Lu2ZrIn in P4/mmm, #123, keeping the Sc2ZrIn lattice
functional: r2SCAN meta-GGA
density of states within about 0.2 eV of the Fermi energy: 0.802 states/eV per atom

chalcopyrite-type ZnSnSb2, -1% axial strain in the [110] direction
functional: DFT (PBEsol)
remark: without LO-TO splitting
maximum zone-center phonon frequency (no LO-TO splitting): 203 1/cm